When HfRhGe [#189] (+2% axial strain in the [0001] direction) is calculated with r²SCAN, the density of states within about 0.2 eV of the Fermi energy is 0.520 states/eV per atom, the energy relative to the unstrained structure is 2.762 meV per atom and the stress along the uniaxial loading direction (positive for tension) is 3.203 GPa.

When Pt₃Zn₃Sn₂ [#25] (biaxially strained by +2% in the (010) plane, cell otherwise fixed) is calculated with GGA-PBEsol, the density of states within about 0.2 eV of the Fermi energy is 0.360 states/eV per atom and the average in-plane stress (tensile positive) is 5.158 GPa.

We ran LDA on SbVSe₄ [#187] (-1% equibiaxial strain in (0001)) and found that its density of states within about 0.2 eV of the Fermi energy is 0.477 states/eV per atom, its spin polarization near the Fermi level is -26.64 % and its largest single-site spin moment (m_max) is 1.070 μ_B.

We ran GGA-PBE on VPtSi [#216] (using the VNiSi cell parameters) and found that its density of states within about 0.2 eV of the Fermi energy is 0.719 states/eV per atom, its average vF is 2.416 10⁵ m/s, its spin polarization near the Fermi level is 44.23 % and its largest single-site spin moment (m_max) is 0.678 μ_B.

When WReSe₄ [#187] is calculated with LDA, the density of states within about 0.2 eV of the Fermi energy is 0.559 states/eV per atom.

We ran optB88-vdW on In₂PSb [#160] (external pressure of 6 GPa) (remark: doubtful) and found that its density of states within about 0.2 eV of the Fermi energy is 0.049 states/eV per atom.

We ran PBE+D3(BJ) on SnReS2Te2 [P-6m2] and found that its density of states within about 0.2 eV of the Fermi energy is 0.701 states/eV per atom.

We ran AM05 on α-Zr [P63/mmc] (+1% uniaxial strain along [11-20]) and found that its density of states within about 0.2 eV of the Fermi energy is 1.042 states/eV per atom and its average vF is 3.221 10⁵ m/s.

We ran r2SCAN+SOC on Cu₆Ir₃Pt [#187] (external pressure of 2 GPa) and found that its density of states within about 0.2 eV of the Fermi energy is 0.828 states/eV per atom.

When HfZrTi₂Si₄ [#6] (biaxially strained by +1% in the (001) plane, cell otherwise fixed) is calculated with GGA-PBE, the density of states within about 0.2 eV of the Fermi energy is 0.300 states/eV per atom, the energy relative to the unstrained structure is 3.353 meV per atom and the average in-plane stress (tensile positive) is 3.309 GPa.

We ran r²SCAN on RuNiAl2 [Cmmm] (+3% uniaxial strain along [100], other dimensions held) and found that its density of states within about 0.2 eV of the Fermi energy is 0.228 states/eV per atom.

We ran revTPSS on WZrSiGe [#25] and found that its density of states within about 0.2 eV of the Fermi energy is 0.501 states/eV per atom.

In the lab, Fe (Im-3m) shows an ordered moment of 2.2 μB (bcc, for Fe, 0 K, neutron diffraction). We ran WC on bcc Fe [Im-3m] and found that its density of states within about 0.2 eV of the Fermi energy is 0.931 states/eV per atom, its average vF is 4.101 10⁵ m/s, its spin polarization near the Fermi level is 47.61 % and its largest single-site spin moment (m_max) is 2.193 μ_B.

We ran GGA-PBE on Hf₄NbN₅ [#139] and found that its density of states within about 0.2 eV of the Fermi energy is 0.294 states/eV per atom.

We ran LDA on purple plague (AuAl2) [Fm-3m] (at 6 GPa) and found that its density of states within about 0.2 eV of the Fermi energy is 0.295 states/eV per atom and its average vF is 10.93 10⁵ m/s.

When PbBi [#221] is calculated with rSCAN, the density of states within about 0.2 eV of the Fermi energy is 0.578 states/eV per atom and the average vF is 11.66 10⁵ m/s.

When LiSbS₂ [#47] is calculated with PBE+D3(BJ)+SOC, the density of states within about 0.2 eV of the Fermi energy is 0.376 states/eV per atom and the average vF is 5.081 10⁵ m/s.

We ran r²SCAN on Hg₃SSe₂ [#164] (remark: doubtful) and found that its density of states within about 0.2 eV of the Fermi energy is 0.436 states/eV per atom.

We ran GGA-PBE on Ni₄Si₃Ge [#6] (-2.4% equibiaxial strain in (010)) and found that its density of states within about 0.2 eV of the Fermi energy is 0.267 states/eV per atom and its average in-plane stress (tensile positive) is -3.812 GPa.

We ran GGA-PBE on HfSi [#225] and found that its density of states within about 0.2 eV of the Fermi energy is 0.263 states/eV per atom and its average vF is 4.462 10⁵ m/s.

When TaMoS2Se2 [P3m1] (-2.25% biaxial strain in the (0001) plane) is calculated with revTPSS, the density of states within about 0.2 eV of the Fermi energy is 0.442 states/eV per atom.

When CaF2-type CoSi₂ is calculated with LDA, the density of states within about 0.2 eV of the Fermi energy is 0.332 states/eV per atom and the average vF is 7.686 10⁵ m/s.

When Sn2BiNbO6 [P4/mmm] is calculated with r²SCAN, the density of states within about 0.2 eV of the Fermi energy is 0.245 states/eV per atom.

We ran r²SCAN on TaW₂MoN₄ [#164] (-0.8% equibiaxial strain in (0001)) and found that its density of states within about 0.2 eV of the Fermi energy is 0.405 states/eV per atom, its energy relative to the unstrained structure is 3.182 meV per atom and its average in-plane stress (tensile positive) is -5.963 GPa.

We ran WC on TaMoC₂ [#166] (external pressure of 9 GPa) and found that its density of states within about 0.2 eV of the Fermi energy is 0.432 states/eV per atom and its average vF is 5.851 10⁵ m/s.

We ran GGA-PBEsol on PdNi₃Si₂ [#164] and found that its density of states within about 0.2 eV of the Fermi energy is 0.558 states/eV per atom.

We ran r2SCAN+D3(BJ)-ATM on Ga2NAs [R3m] (+2.25% shear strain between [11-20] and [0001]) and found that its density of states within about 0.2 eV of the Fermi energy is 0.123 states/eV per atom.

We ran r²SCAN on HfZr₄N₅ [#166] and found that its density of states within about 0.2 eV of the Fermi energy is 0.335 states/eV per atom.

When Hf₂ZrNb₂N₅ [#166] (+1% equibiaxial strain in (0001)) is calculated with GGA-PBE, the density of states within about 0.2 eV of the Fermi energy is 0.401 states/eV per atom and the average in-plane stress (tensile positive) is 3.951 GPa.

When TiNb₂CN₂ [#156] is calculated with GGA-PBEsol, the density of states within about 0.2 eV of the Fermi energy is 0.445 states/eV per atom.

We ran r2SCAN+rVV10 on ZrMoSe3Te [P3m1] and found that its density of states within about 0.2 eV of the Fermi energy is 0.338 states/eV per atom.

When Ag2CuSn [P3m1] is calculated with BLYP, the density of states within about 0.2 eV of the Fermi energy is 0.358 states/eV per atom and the average vF is 9.428 10⁵ m/s.